We ran r²SCAN on the rubidium silver platinum fluoride RbAgPtF6 (space group P312) and found that its B_0 is 23 GPa.

When SSeW (space group P-3m1) is calculated with r2SCAN+rVV10, the Bader partial charge averaged over W sites is 1.32 e, the Bader partial charge averaged over Se sites is -0.57 e and the Bader partial charge averaged over S sites is -0.74 e.